{"formula": "ZnO:Mo (P6_3mc, N_Mo = 5.9×10²⁰ cm⁻³, substitutional on 1.39% of the Zn sublattice)", "case": "periodic array of neutral dopants, at the undoped r2SCAN lattice, site symmetry 3m", "xc": "r2SCAN meta-GGA", "remark": "the same calculation in HSE06 missed its lab check", "change from spin-orbit coupling in the optical effective mass (undoped host with as many electrons in rigid bands) [%]": 0.0}
{"formula": "hydroxylated α-Al2O3(1-102) substrate with 4.1 × 10¹⁴ terminal and 4.1 × 10¹⁴ bridging OH groups per cm²", "case": "C atom (bonded to 2 C and N) of intact adsorbed aniline, coverage 0.82 per nm²", "xc": "HSE06 ΔSCF on r2SCAN+rVV10 geometries", "core-level C 1s binding energy (from the vacuum level of the adsorbate-free surface, calibrated to one measured line) [eV]": 290.96}
{"formula": "β-Si3N4(0001) functionalized with NH2 at 6.0/nm² and NH at 6.0/nm²", "case": "band of the symmetric N-H stretch of weakly hydrogen-bonded NH2 bonded to Si (3 modes per cell) at the reacting site before the step N-H* + Mo(NtBu)2(NMe2)2 → N-Mo(NtBu)2(NMe2)* + HNMe2, 1.5 nm² cell", "xc": "r2SCAN+rVV10", "remark": "such values missed their lab check in r2SCAN+rVV10; rough for a hydrogen-bonded group", "anharmonic wavenumber (Morse estimate) [cm-1]": 3339}
{"formula": "H-covered Rh(100) at a coverage of 27.9 H atoms/nm², starting from the clean surface", "case": "1.15 nm² cell", "xc": "r2SCAN+rVV10", "remark": "its electronic state is in doubt; r2SCAN+rVV10's magnetism here may be an artefact", "mean Bader charge (added H bonded to 2 Rh) [e]": -0.05, "mean H-Rh bond length (added H bonded to 2 Rh) [Å]": 1.711}
{"formula": "a-InGaZnO (In:Ga:Zn = 5:1:6)", "case": "O atom (bonded to 2 In and 1 Ga; 3.86 Å from the defect) at an O vacancy (charge 0; the missing O was bonded to 2 In and 2 Zn; nearest metals In at 1.7 Å, Zn at 1.7 Å, In at 2.4 Å, Zn at 2.7 Å and Zn at 3.1 Å)", "xc": "r2SCAN meta-GGA", "remark": "such values missed their lab check; a learned potential made the glass", "quadrupole coupling C_Q of ¹⁷O [MHz]": 4.07, "field-gradient asymmetry η": 0.70}
{"formula": "bilayer of BiTeCl (Te-Bi-Cl from the bottom) in AbC CaB stacking", "case": "sites lettered from the bottom, anions in capitals", "xc": "r2SCAN+rVV10", "remark": "not checked against measurements", "energy relative to AbC AbC stacking [meV per unit cell]": 85.52, "interlayer spacing between the facing atomic planes [Å]": 3.884, "electrostatic potential step (vacuum above minus below) [mV]": -1965.0}
{"formula": "hydroxylated anatase TiO2(001), with 4.7 terminal OH per nm²", "case": "surface O atom (bonded to H and Ti, and to Al of the adsorbate; donating an H bond to O; 0.1 Å below the adsorbate-free surface's top heavy atom) beside the adsorbed product of the step O-H* + AlMe3 → O-AlMe2* + CH4, coverage 0.78 per nm²", "xc": "r2SCAN on r2SCAN+rVV10 geometries", "remark": "the real surface's full reconstruction is left out; the product may have lower forms", "Bader charge of O (ground state) [e]": -1.39, "Bader charge of O (with the core hole, counting its charge) [e]": -0.86}
{"formula": "monoclinic hafnia", "case": "W interstitial, in its lowest form at each charge", "xc": "r2SCAN meta-GGA", "remark": "the supercell may bias an open shell's anisotropy; not checked against measurements", "slope of the formation energy with tensile biaxial strain in the (001) plane (charge +1, Fermi level at the valence band top) [meV/%]": -93, "slope of the formation energy with tensile strain under uniaxial stress along [100] (charge +1, Fermi level at the valence band top) [meV/%]": -84}
{"formula": "wurtzite AlN", "sg": "P63mc", "case": "Ta on Al's site, net spin 1 μB at charge +1 and 2 μB at charge 0", "xc": "r2SCAN meta-GGA", "remark": "such values missed their lab check", "relaxation energy (charge +1, from the geometry of charge 0) [eV]": 0.76, "Huang Rhys factor (charge +1, from the geometry of charge 0)": 18, "effective phonon energy (charge +1, along the +1/0 configuration coordinate) [meV]": 35, "relaxation energy (charge 0, from the geometry of charge +1) [eV]": 0.73, "Huang Rhys factor (charge 0, from the geometry of charge +1)": 17, "effective phonon energy (charge 0, along the +1/0 configuration coordinate) [meV]": 34}
{"formula": "Q³ α-cristobalite SiO2(101) surface (4.9 SiOH nm⁻²)", "case": "band of the Zr-O stretch of O bonded to Hf and Zr (mixed with the Hf-O stretch of O bonded to Hf and Zr; one mode per cell) at the reacting site after the step Hf-O-H* + ZrCl4 → Hf-O-ZrCl3* + HCl (earlier: HfCl4 binds at O-H and loses Cl as HCl, then H2O replaces the grafted group's Cl with OH, releasing HCl (three times)), 1.6 nm² cell", "xc": "r2SCAN+rVV10", "remark": "the product may have lower forms", "mean length of the stretching bonds [Å]": 1.948, "Cartesian force constant between the bond's two atoms (along the bond) [eV/Å²]": 16.5}
{"formula": "product complex of the gas-phase reaction Mo(N(CH3)2)4 + Si(NH2)4 → Mo(N(CH3)2)3(NH2) + Si(NH2)3(N(CH3)2)", "case": "singlet; second reactant: a molecular model of an amino group; surface modeled: silicon nitride", "xc": "ωB97X-D3(BJ)", "remark": "spin-contaminated", "Mo-N distance (bond that the reaction breaks) [Å]": 4.28, "Mo-N Mayer bond order (bond that the reaction breaks)": 0.00, "Si-N distance (bond that the reaction breaks) [Å]": 3.28, "Si-N Mayer bond order (bond that the reaction breaks)": 0.00, "Mo-N distance (bond that the reaction forms) [Å]": 1.97, "Mo-N Mayer bond order (bond that the reaction forms)": 1.08}
{"formula": "hexagonal La2O3", "sg": "P-3m1", "case": "Ge on La's site next to Y on La's site, charge 0, spin 1/2, about Cs symmetry, nucleus: La with 7 O at 2.37 to 2.83 Å, 3.87 Å from the atom with the most spin, mean of 2 alike", "xc": "r2SCAN on HSE06 geometries", "remark": "this charge is never the stable one", "net spin on the atom (in its Voronoi cell) [electrons]": 0.005}
{"formula": "amorphous In-Ga-Zn oxide (In:Ga:Zn = 2:3:1)", "case": "O atom (bonded to 3 Ga at 1.86 to 1.93 Å), defect-free, quenched sample 4", "xc": "LAK on r2SCAN geometries", "remark": "such values missed their lab check; a learned potential made the glass", "quadrupole coupling C_Q of ¹⁷O [MHz]": 5.42}
{"formula": "amorphous Ta2O5 with 4.7 OH groups/nm²", "case": "Ta atom (in C8H19N2Ta; bonded to 2 N, and to 2 O of the surface) of the adsorbed product of the step O-H* + O-Ta(NtBu)(NEt2)2* → (O)2Ta(NtBu)(NEt2)* + HNEt2 (earlier: Ta(NtBu)(NEt2)3 binds at O-H and loses NEt2 as HNEt2), coverage 0.79 per nm²", "xc": "r2SCAN ΔSCF on r2SCAN+rVV10 geometries", "remark": "its lab check passed, but had no case like this; one small patch, and a learned potential made the glass; the surface is metastable, as it has a lower form; the product may have lower forms; less sure for a transition metal in a compound", "core-level Ta 4f7/2 binding-energy shift (relative to the substrate's own line) [eV]": -2.11, "initial-state part of the Ta 4f7/2 shift (relative to the substrate's own line) [eV]": -2.22, "final-state (screening) part of the Ta 4f7/2 shift (relative to the substrate's own line) [eV]": 0.11}
{"formula": "SiC", "sg": "F-43m", "case": "Mg on Si's site at the Si core of the 30° Shockley partial, Burgers vector 1/6⟨112⟩, line along ⟨110⟩, glide plane (111), core structure: glide set, with its core atoms paired along the line, one defect per 12.3 Å of line", "xc": "r2SCAN meta-GGA", "remark": "not checked against measurements", "transition level above the bulk valence band (0/-2, at the core) [eV]": 1.63, "transition level above the bulk valence band (+1/0, in the bulk) [eV]": 0.21, "transition level above the bulk valence band (0/-1, in the bulk) [eV]": 0.53, "transition level above the bulk valence band (-1/-2, in the bulk) [eV]": 1.00}
{"formula": "amorphous In-Ga oxide (In:Ga = 1:2)", "case": "O atom (bonded to 3 In and 1 Ga; 3.74 Å from the defect) at an O vacancy (charge +2; the missing O was bonded to 2 In and 1 Ga; nearest metals Ga at 2.2 Å, In at 2.5 Å, Ga at 2.5 Å, In at 2.9 Å and In at 3.5 Å)", "xc": "r2SCAN meta-GGA", "remark": "such values missed their lab check; a learned potential made the glass; the sign means little, as η is near 1", "quadrupole coupling C_Q of ¹⁷O [MHz]": -2.26, "field-gradient asymmetry η": 0.94}
{"formula": "amorphous InGaZnO4 with 6.9 OH groups/nm²", "case": "Ta atom (in C12H29N3Ta; bonded to 3 N, and to 2 O of the surface) of the adsorbed product of the step O-H* + Ta(NtBu)(NEt2)3 → O-Ta(NtBu)(NEt2)2* + HNEt2, coverage 0.86 per nm²", "xc": "r2SCAN+rVV10", "remark": "one small patch, and a learned potential made the glass; the surface is metastable, as it has a lower form; the product may have lower forms", "shortest bond length Ta-N [Å]": 1.77, "longest bond length Ta-N [Å]": 2.28, "shortest bond length Ta-O (to the surface) [Å]": 2.02, "longest bond length Ta-O (to the surface) [Å]": 2.08, "height above the adsorbate-free surface's top heavy atom [Å]": 1.0}
{"formula": "aqueous-phase In–O bond scission in the In2O3 cluster model In(OH)2(H2O)-OIn(OH)2(H2O) by CH3COOH", "case": "3 further explicit waters, etchant at 1 mol/L, a path on which the metal first binds the new group", "xc": "LC-ωPBE-D3(BJ)/SMD//B3LYP-D4", "remark": "this method missed its lab check; includes the metal's uptake of water; the metal may hold too few waters; forms with a further bridge, which can be much lower, were left out", "Gibbs energy of the product complex relative to the separated reactants (25 °C) [kJ/mol]": -57.9}
{"formula": "a-InGaZnO (In:Ga:Zn = 3:2:1)", "case": "Ga atom (bonded to 4 O; 3.89 Å from the defect) at interstitial H (charge +1; as a hydroxyl; nearest metals Ga at 2.5 Å, In at 2.7 Å, Zn at 2.8 Å, Ga at 3.1 Å and In at 3.1 Å)", "xc": "r2SCAN meta-GGA", "remark": "not checked against measurements; a learned potential made the glass; includes a lasting rearrangement of the glass; without the cell's charged background, about 0.2 eV higher per unit of positive charge; with the core hole its sign may differ", "initial-state Ga 1s binding-energy shift (relative to its element's mean in the defect-free film) [eV]": 0.24, "initial-state Ga 1s binding-energy shift (relative to the same atom without the defect) [eV]": 0.02}
{"formula": "amorphous InGaO_x (In/Ga = 1/1)", "case": "In atom (bonded to 5 O; 3.39 Å from the defect) at an O vacancy holding one H (charge +1; as H on metal; the missing O was bonded to 2 In and 2 Ga; nearest metals Ga at 2.1 Å, In at 2.2 Å, Ga at 2.4 Å, In at 2.9 Å and In at 3.4 Å)", "xc": "r2SCAN meta-GGA", "remark": "such values missed their lab check, which had only other elements; a learned potential made the glass; the structure isn't a minimum in HSE06", "quadrupole coupling C_Q of ¹¹⁵In [MHz]": -121, "field-gradient asymmetry η": 0.54}
{"formula": "AlCl3 on Al-terminated NiAl(100)", "xc": "r2SCAN+rVV10//rev-vdW-DF2", "remark": "the same calculation in rev-vdW-DF2 missed its lab check on binding energies", "harmonic free energy of adsorption at 10 Pa (200 °C) [eV]": -1.66, "harmonic free energy of adsorption at 10 Pa (300 °C) [eV]": -1.41, "harmonic free energy of adsorption at 10 Pa (400 °C) [eV]": -1.17}
{"formula": "gaseous FeO", "case": "name: iron monoxide", "xc": "binary-encounter-Bethe (BEB) theory on Hartree-Fock orbitals with an ωB97M-V threshold", "remark": "not checked against measurements; its ionization threshold is unsure", "electron-impact ionization rate coefficient (Maxwellian electrons, kT = 2 eV) [m³/s]": 2.7e-16}
{"formula": "bare zinc-blende ZnS(110)", "case": "C atom (bonded to 2 C and N) of intact adsorbed aniline, coverage 0.82 per nm²", "xc": "r2SCAN+rVV10", "shortest bond length C-C [Å]": 1.39, "longest bond length C-C [Å]": 1.40, "bond length C-N [Å]": 1.43, "height above the adsorbate-free surface's top heavy atom [Å]": 2.1}
{"formula": "gas-phase dissociative ionization e⁻ + Sn(OEt)4 → Sn(OEt)3⁺ + OEt + 2 e⁻", "xc": "B2GP-PLYP-D3(BJ)//ωB97X-D3(BJ)", "remark": "not checked against measurements; a structure keeps a stray imaginary mode", "thermochemical threshold energy at 0 K [eV]": 10.37}
{"formula": "a-InGaZnO (In:Ga:Zn = 1:3:6)", "case": "Ga atom (bonded to 4 O at 1.83 to 1.94 Å), defect-free, quenched sample 8", "xc": "r2SCAN with semicore states", "remark": "such values missed their lab check; a learned potential made the glass", "quadrupole coupling C_Q of ⁷¹Ga [MHz]": -11.9}
{"formula": "the gas-phase dissociative electron attachment e⁻ + Mn(OH)(acac) → Mn(acac)⁻ + OH", "case": "acac: acetylacetonato", "xc": "ωB97M-V//ωB97X-D3(BJ)", "remark": "not checked against measurements", "thermochemical threshold energy at 0 K [eV]": 3.86}
{"formula": "reaction Mo(CH2CHCH2)Cp(CO)2* → Mo(CH2CHCH2)(CO)2* + (Cp)* on Mo(110) precovered with 1.1 (Cp) per nm²", "case": "1.75 nm² cell", "xc": "harmonic transition-state theory on RPBE//rev-vdW-DF2", "remark": "the saddle has no imaginary mode on a rigid slab; a lower path may have been missed; DFT didn't follow the whole path; may be too fast, as any rise to the separated fragments isn't counted", "log10 of the reaction probability per collision from the gas (300 °C, if the layer doesn't block it)": -7.6}
{"formula": "the product complex of the gas-phase ligand exchange WH2(O)Cl2 + AlH3 → WH3(O)Cl + AlH2Cl", "case": "singlet", "xc": "ωB97X-V", "W-Cl distance (bond that the reaction breaks) [Å]": 2.65, "W-Cl Mayer bond order (bond that the reaction breaks)": 0.36, "Al-H distance (bond that the reaction breaks) [Å]": 3.72, "Al-H Mayer bond order (bond that the reaction breaks)": 0.00, "W-H distance (bond that the reaction forms) [Å]": 1.68, "W-H Mayer bond order (bond that the reaction forms)": 0.96}
{"formula": "zinc-blende SiGe", "sg": "F-43m", "case": "Cr on Si's site, an ordered alloy, charge -1, spin 3/2, about C3v symmetry, nucleus: Si with 4 Ge at 2.40 to 2.41 Å, 3.91 Å from the atom with the most spin, mean of 6 alike", "xc": "PBEsol on HSE06 geometries", "remark": "may be spin-contaminated", "net spin on the atom (in its Voronoi cell) [electrons]": -0.003}
{"formula": "thermal ALD of CoSi2 on Co/Si-terminated CoSi2(110) from Co(acac)3, then SiH3CH3", "case": "doses: 10 Pa for 2 s then 100 Pa for 10 s, with 5 s purges, acac: acetylacetonate", "xc": "a mean-field microkinetic model on rev-vdW-DF2 (worse than guessing on published processes)", "remark": "this model missed its lab check; the model has no sink for the precursor's carbon, so any that stays limits growth; no growth of CoSi2, with solid C favoured; that may be false, as this functional puts deposition too far uphill", "net Co growth per cycle (100 °C) [atoms/nm²]": 0.00, "net Si growth per cycle (100 °C) [atoms/nm²]": 0.00, "net Co growth per cycle (200 °C) [atoms/nm²]": 0.00, "net Si growth per cycle (200 °C) [atoms/nm²]": 0.00, "net Co growth per cycle (400 °C) [atoms/nm²]": 0.00, "net Si growth per cycle (400 °C) [atoms/nm²]": 0.00}
{"formula": "Si(110), with one H on each top Si atom", "case": "etch step (*Si)(*SiH)2Si(CH3) + HF(g) → (*Si)(*SiH)SiF(CH3) + *SiH2 (HF breaking the Si-Si chain bond), 1.25 nm² cell", "xc": "transition-state theory on HSE06-D3(BJ)//r2SCAN+rVV10 with a ωB97M-V cluster correction", "remark": "r2SCAN+rVV10 missed its lab check on barriers", "log10 of the rate of crossing the barrier in s⁻¹ (from the gas at 1 Torr, per free site, 25 °C)": -31.6, "log10 of the rate of crossing the barrier in s⁻¹ (from the gas at 1 Torr, per free site, 250 °C)": -17.1, "log10 of the rate of crossing the barrier in s⁻¹ (from the gas at 1 Torr, per free site, 600 °C)": -9.2, "log10 of the rate constant of crossing the barrier in s⁻¹ (from the adsorbed state, 25 °C)": -24.6}
{"formula": "Al2O3/Si(001) interface", "case": "Si atom (bonded to 4 Si at 2.35 to 2.36 Å; 5.8 Å from the defect's centre; 7.2 Å into the Si from the interface) at interstitial H (charge -1; 7.4 Å into the Si from the interface) in a stack", "xc": "r2SCAN ΔSCF on HSE06 geometries", "remark": "atoms' shifts narrowly missed their lab check; one small model of the interface; the frozen core made Si's shifts 12% too large in test molecules", "core-level Si 2p binding-energy shift (relative to the mean line inside the Si without the defect) [eV]": -0.26}